rev-vdW-DF2//r2SCAN+rVV10 run on NH2/NH-terminated amorphous Si3N4 (4.3 NH2/nm², 4.3 NH/nm²), tetrakis(dimethylamido)molybdenum adsorbed, in-plane cell area 1.16 nm² (remark: not checked against measurements; one patch of a glass that a learned potential made; the reference surface relaxed to a lower form; the slab has a lower form) finished: molecular adsorption energy, E(surface + molecule) − E(surface) − E(molecule) = -0.71 eV